Q: What does GGA-PBEsol give for anti-CdI2-type Ti2O (space group P-3m1, no. 164)?
A: The logarithmic average phonon frequency ω_log is 32.3 meV and the λ⟨ω²⟩ is 369 meV².

Q: What does r²SCAN give for Hf3ZrN4 (space group P-6m2)?
A: The logarithmic average phonon frequency ω_log is 30.3 meV and the electron–phonon coupling constant times mean square phonon energy in r2SCAN is 270 meV².

Task: estimate the GGA-PBEsol result for Ti2V3C5 (space group C2/m, no. 12).
Answer: logarithmic average phonon frequency ω_log 35.8 meV, λL (clean limit) 57 nm, coherence length ξ of the defect-free superconductor 49 nm, relative width of the superconducting gap distribution on the Fermi surface 51 % and λ⟨ω²⟩ 1318 meV²

Q: What does GGA-PBEsol give for Sc4Se3S (space group Cmmm)?
A: The logarithmic average phonon frequency ω_log is 16.8 meV, the λL (clean limit) is 63 nm, the coherence length ξ of the defect-free superconductor is 457 nm, the relative width of the superconducting gap distribution on the Fermi surface is 77 % and the λ⟨ω²⟩ is 190 meV².

Q: What does GGA-PBEsol give for Sr3Mg6In5 (space group Immm, no. 71)?
A: The logarithmic average phonon frequency ω_log is 9.7 meV, the λL (clean limit) is 71 nm, the coherence length ξ of the defect-free superconductor is 816 nm and the λ⟨ω²⟩ is 90 meV².

Q: What does GGA-PBEsol give for Zr3ZnS (space group Cmcm)?
A: The logarithmic average phonon frequency ω_log is 11.4 meV, the λL (clean limit) is 99 nm, the coherence length ξ of the defect-free superconductor is 77 nm, the relative width of the superconducting gap distribution on the Fermi surface is 52 % and the λ⟨ω²⟩ is 182 meV².

Q: What does r²SCAN give for LaMgAg (space group P-62m, no. 189) (spin-orbit: if heavy)?
A: The logarithmic average phonon frequency ω_log is 8.6 meV, the r2SCAN London penetration depth λL in the clean limit, including any SOC correction is 81 nm, the intrinsic coherence length ξ0 (r²SCAN, SOC-corrected where applicable) is 116 nm, the superconducting gap variation across the Fermi surface (r2SCAN, SOC-corrected where applicable) is 22 % and the r2SCAN λ⟨ω²⟩ with spin-orbit correction where applied is 87 meV².

Q: What does GGA-PBEsol give for ScHfSn (space group P63/mmc)?
A: The logarithmic average phonon frequency ω_log is 12.6 meV, the λL (clean limit) is 63 nm, the coherence length ξ of the defect-free superconductor is 79 nm, the relative width of the superconducting gap distribution on the Fermi surface is 39 % and the λ⟨ω²⟩ is 159 meV².

Task: estimate the GGA-PBEsol result for ScTi4N5 (space group Immm, no. 71).
Answer: logarithmic average phonon frequency ω_log 36.0 meV, λL (clean limit) 40 nm, coherence length ξ of the defect-free superconductor 93 nm, relative width of the superconducting gap distribution on the Fermi surface 50 % and λ⟨ω²⟩ 1145 meV²

Q: What does GGA-PBEsol give for Y3In5 (space group Cmcm, no. 63)?
A: The logarithmic average phonon frequency ω_log is 10.4 meV and the λ⟨ω²⟩ is 60 meV².

Task: estimate the GGA-PBEsol result for Y3NiZn3Ge2 (space group P-62m, no. 189).
Answer: logarithmic average phonon frequency ω_log 15.9 meV and λ⟨ω²⟩ 96 meV²

Q: What does r²SCAN give for Sc2ZnS (space group R-3m) (spin-orbit: if heavy)?
A: The logarithmic average phonon frequency ω_log is 11.2 meV, the r2SCAN London penetration depth λL in the clean limit, including any SOC correction is 65 nm, the intrinsic coherence length ξ0 (r²SCAN, SOC-corrected where applicable) is 997 nm and the r2SCAN λ⟨ω²⟩ with spin-orbit correction where applied is 167 meV².

Q: What does GGA-PBEsol give for BaSn3 (space group P63/mmc)?
A: The logarithmic average phonon frequency ω_log is 8.0 meV, the λL (clean limit) is 49 nm, the coherence length ξ of the defect-free superconductor is 481 nm, the relative width of the superconducting gap distribution on the Fermi surface is 37 % and the λ⟨ω²⟩ is 56 meV².

Task: estimate the GGA-PBEsol result for CaTi2N3 (space group P-3m1).
Answer: logarithmic average phonon frequency ω_log 33.1 meV, λL (clean limit) 63 nm, coherence length ξ of the defect-free superconductor 57 nm, relative width of the superconducting gap distribution on the Fermi surface 27 % and λ⟨ω²⟩ 1044 meV²

Task: estimate the GGA-PBEsol result for Ca2GaSi3 (space group Imm2).
Answer: logarithmic average phonon frequency ω_log 12.9 meV, λL (clean limit) 57 nm, coherence length ξ of the defect-free superconductor 355 nm, relative width of the superconducting gap distribution on the Fermi surface 66 % and λ⟨ω²⟩ 251 meV²

Task: estimate the r²SCAN result for Ba3Al2Ge3 (space group P-62m, no. 189) (spin-orbit: if heavy).
Answer: logarithmic average phonon frequency ω_log 11.7 meV, r2SCAN London penetration depth λL in the clean limit, including any SOC correction 128 nm, intrinsic coherence length ξ0 (r²SCAN, SOC-corrected where applicable) 2658 nm and r2SCAN λ⟨ω²⟩ with spin-orbit correction where applied 113 meV²

Q: What does GGA-PBEsol give for Ta2Se (space group P4/nmm)?
A: The logarithmic average phonon frequency ω_log is 11.2 meV, the λL (clean limit) is 93 nm, the coherence length ξ of the defect-free superconductor is 32 nm, the relative width of the superconducting gap distribution on the Fermi surface is 54 % and the λ⟨ω²⟩ is 169 meV².

Q: What does GGA-PBEsol give for Sc5W2C7 (space group Cmmm, no. 65)?
A: The logarithmic average phonon frequency ω_log is 34.3 meV and the λ⟨ω²⟩ is 560 meV².

Task: estimate the GGA-PBEsol result for Nb4InC2 (space group Cmcm, no. 63).
Answer: logarithmic average phonon frequency ω_log 21.0 meV, λL (clean limit) 72 nm, coherence length ξ of the defect-free superconductor 178 nm, relative width of the superconducting gap distribution on the Fermi surface 56 % and λ⟨ω²⟩ 511 meV²

Q: What does GGA-PBEsol give for TiSi2-type TiGe2?
A: The logarithmic average phonon frequency ω_log is 20.9 meV and the λ⟨ω²⟩ is 154 meV².

Task: estimate the GGA-PBEsol result for V3N2 (space group R-3c, no. 167).
Answer: logarithmic average phonon frequency ω_log 33.2 meV, λL (clean limit) 71 nm, coherence length ξ of the defect-free superconductor 40 nm, relative width of the superconducting gap distribution on the Fermi surface 33 % and λ⟨ω²⟩ 1023 meV²

Task: estimate the GGA-PBEsol result for LaRhPdGe2 (space group P4/nmm).
Answer: logarithmic average phonon frequency ω_log 9.2 meV, λL (clean limit) 59 nm, coherence length ξ of the defect-free superconductor 110 nm, relative width of the superconducting gap distribution on the Fermi surface 26 % and λ⟨ω²⟩ 124 meV²

Task: estimate the GGA-PBEsol result for CsSrHg4 (space group P6/mmm, no. 191).
Answer: logarithmic average phonon frequency ω_log 4.3 meV, λL (clean limit) 74 nm, coherence length ξ of the defect-free superconductor 840 nm and λ⟨ω²⟩ 19 meV²

Q: What does GGA-PBEsol give for ZnAl (space group R-3m, no. 166)?
A: The logarithmic average phonon frequency ω_log is 16.6 meV, the λL (clean limit) is 23 nm, the coherence length ξ of the defect-free superconductor is 2210 nm and the λ⟨ω²⟩ is 232 meV².